DFT results

Crystal, System, Method, Remark, Most stable defect charge state with the Fermi energy at the amorphous La2O3 valence-band edge [e], q at E_F = E_CBM of amorphous La2O3 [e]
hydrogen interstitial close to the amorphous La2O3/amorphous SiO2 interface, "interface 1, depth 4.0 Å into a-La2O3, CN(La) = 1 and CN(O) = 1 for charge +1, CN(La) = 3 for charge -1", HSE, one site in one model; shallow levels aren't counted; includes a wider rearrangement of the stack, 1, -1